Q: What does r²SCAN give for non-crystalline S71Se24Ge5 (remark: a learned potential made the glass)?
A: The static dielectric constant is 5.090.

Q: What does r²SCAN give for non-crystalline In2O3-HfO2 (46.2 mol% HfO2, balance In2O3) (remark: a learned potential made the glass)?
A: The static dielectric constant is 17.521.